compound, space group, functional, D_calc [g cm⁻³], formation energy with respect to competing phases [meV/atom], E_coh [eV/atom], electronic density of states at the Fermi level N(EF) [per eV per atom]
intermetallic Nb2VPt, Ama2, PBE, 10.95, 35, 6.61, 1.39